Calculated properties

Task: estimate the r2SCAN result for Pb₃La₅Se (space group P6₃/mcm).
Answer: product of resistivity and electron mean free path along the least favourable axis 99.6 ×10⁻¹⁶ Ω m² and current spin polarisation P 85 %

Task: estimate the r2SCAN+rVV10 shifted to the HSE06 gap result for Ca(H₂PO₄)₂·H₂O (space group P1̄).
Answer: absorption threshold for vertical transitions at α = 1 μm⁻¹ 8.51 eV, calculated optical absorption onset relative to Eg 0.98 eV, absorption threshold for vertical transitions at α = 10 μm⁻¹ 9.44 eV, coefficient of direct absorption for 589 nm light 0.00 per μm and theoretical maximum power conversion efficiency of a 0.5 μm thick solar cell from direct absorption 0.0 %

Task: estimate the r2SCAN+rVV10 result for C10H10N8 (space group P21/c).
Answer: modulus of rigidity (G) 9.4 GPa, E 23.8 GPa, Poisson's ratio (μ) 0.26, crystallographic density Dx 1.57 g/cm^3, bulk modulus under hydrostatic loading 15.1 GPa and Ranganathan–Ostoja-Starzewski anisotropy index 1.8

Task: estimate the r2SCAN+U result for URb₃F₈ (space group I4/mmm).
Answer: density-of-states mass of conduction electrons 28 m_0, effective density of states at the conduction band edge at 300 K 3.8e+21 cm⁻³, spacing of the two lowest conduction bands in the spin channel of the CBM 0.00 eV, separation between the spin-up and spin-down conduction band minima 0.71 eV, valence-band density-of-states effective mass 21 m_0 and VB effective density of states at 300 K 2.4e+21 cm⁻³

Task: estimate the r2SCAN result for La2Ni3AlSn4 (space group P-4m2).
Answer: interband contribution to ε2 at 0.5 eV 41, interband contribution to ε2 at 0.75 eV 25, interband contribution to ε2 at 1 eV 19, interband contribution to ε2 at 1.25 eV 18, interband contribution to ε2 at 1.5 eV 18 and interband contribution to ε2 at 2 eV 16

Q: What does r2SCAN give for Fe2Ni8As (space group C2/m)?
A: The total magnetic moment per atom is 0.98 μB/atom.

Task: estimate the r2SCAN result for CrMnAs2 (space group P-3m1).
Answer: interband contribution to ε2 at 0.5 eV 33, interband contribution to ε2 at 0.75 eV 27, interband contribution to ε2 at 1 eV 22, interband contribution to ε2 at 1.25 eV 19, interband contribution to ε2 at 1.5 eV 16 and interband contribution to ε2 at 2 eV 15

Task: estimate the r2SCAN result for CaLa2Pd2 (space group P4/mbm).
Answer: formation enthalpy -0.67 eV per atom

Task: estimate the r2SCAN+rVV10 shifted to the HSE06 gap result for C₁₇H₁₂FNO₃ (space group P2₁).
Answer: static index of refraction (electronic only) 1.85, ε∞ 3.44, 589 nm refractive index 1.94, Δn(λ → ∞) 0.460, birefringence value (Δn) at λ = 589 nm 0.559 and Abbe number 13

Q: What does r2SCAN+rVV10 give for C₁₄H₁₅ClO₂ (space group P2₁)?
A: The elastic stiffness constant C46 is 1.1 GPa.

Task: estimate the r2SCAN result for Ni6SiAs (space group P4/mmm).
Answer: Fermi-level density of states 0.47 per eV per atom

Q: What does r2SCAN give for PdZr₄N₂ (space group Cmcm)?
A: The bulk modulus K is 186 GPa.